First-principles data

orthorhombic strontium bismuth tantalate (Cmc2_1), point defect Ir_{Ta}
functional: r2SCAN meta-GGA
nearest-neighbour Ir–O distance, charge state 0: 1.86 Å
distance of the Ir atom from the lattice site, charge 0: 0.09 Å
nearest-neighbour Ir–O distance, charge state -1: 1.95 Å
distance of the Ir atom from the lattice site, charge -1: 0.09 Å
nearest-neighbour Ir–O distance, charge state -2: 2.01 Å
distance of the Ir atom from the lattice site, charge -2: 0.12 Å